Formula  Symmetry  Functional  Result
AgSe3  Im-3m  GGA-PBE  shear modulus (Hill average) 29.29 GPa; Young's modulus (Hill average) 77.08 GPa; elastic constant C11 139.6 GPa; elastic constant C12 34.71 GPa; elastic constant C44 19.42 GPa; Poisson's ratio (Hill average) 0.316
V3NiAl2C  Fd-3m  GGA-PBE  largest spin moment on one atom 0.000 μB